At the r²SCAN+rVV10 level, CoPt4V5 [#123] shows an atomic volume of 13.4 Å³/atom.

At the r2SCAN level, the point defect Mn_Te (q = 0) in Cu3MnTe4 [#215] (32-atom host supercell) shows a mean outward relaxation of the nearest neighbours around the defect of -0.540 Å and a largest displacement magnitude among host-lattice atoms of 0.847 Å.